Simulation summary

Nb₂₄ScLa₇O₇₂ (P1) by r2SCAN meta-GGA -> formation energy from the elements -3.1 eV/atom
Ga₃Pd₂Ba (P6/mmm) by r2SCAN meta-GGA -> formation energy from the elements -0.6 eV/atom
Y11TcF36 (P1) by r2SCAN meta-GGA -> formation energy from the elements -4.2 eV/atom
Nb₇FeLi₂₄O₂₈ (P1) by r2SCAN meta-GGA -> formation energy from the elements -2.4 eV/atom
Al₁₆YBa₇O₃₂ (P1) by r2SCAN0 -> formation energy from the elements -3.4 eV/atom
CaNi2Ge (P63/mmc) by r2SCAN meta-GGA -> formation energy from the elements -0.4 eV/atom
CuYBaS₃ (Cmcm) by r2SCAN+rVV10 -> formation energy from the elements -2.0 eV/atom
fresnoite-type V₃Rb₂O₈ by r2SCAN+rVV10 -> formation energy from the elements -2.6 eV/atom
Ba3Ti3O8 (Cmcm), no spin by r2SCAN meta-GGA -> formation energy from the elements -3.2 eV/atom
Al₈PdCd₁₅Ag₈O₃₂ (I4̄), NSP calculation by r2SCAN meta-GGA -> formation energy from the elements -1.6 eV/atom
BiLiO₂ (P4/nmm) by vdW-DF3-opt2 -> formation energy from the elements -1.6 eV/atom
Ta₁₁Ca₈AsO₃₈ (P2) by r2SCANh -> formation energy from the elements -3.1 eV/atom
Bi₂Ba₄O (I4mm) by r2SCAN+rVV10 -> formation energy from the elements -1.7 eV/atom
Cd₃Rh₂Ti₃ (P4/mmm) by r2SCAN meta-GGA -> formation energy from the elements -0.4 eV/atom
AgLa₃N (Pnma) by r2SCAN meta-GGA -> formation energy from the elements -0.8 eV/atom
ordered PbSe₀.₅S₀.₅ (R3̄m) by r2SCAN+rVV10 -> formation energy from the elements -0.7 eV/atom
In₂₄AuAs₇Se₂₄ (P1) by r2SCAN+rVV10 -> formation energy from the elements -0.5 eV/atom
half-Heusler MgCuSb (F-43m) by r2SCAN+rVV10 -> formation energy from the elements -0.3 eV/atom
NbGe (Immm) by r2SCAN meta-GGA -> formation energy from the elements -0.4 eV/atom
CuGeAsSe (R3m) by r2SCAN+rVV10 -> formation energy from the elements -0.2 eV/atom
AuAg₇La₈O₁₆ (P1̄) by r2SCANh -> formation energy from the elements -2.4 eV/atom
NiErP (P6₃/mmc) by r2SCAN meta-GGA -> formation energy from the elements -1.4 eV/atom
Cu4TiTe4 (I-42m) by r2SCAN meta-GGA -> formation energy from the elements -0.4 eV/atom
ordered Hg₀.₂Cd₀.₈O (I4/m) by r2SCAN meta-GGA -> formation energy from the elements -1.1 eV/atom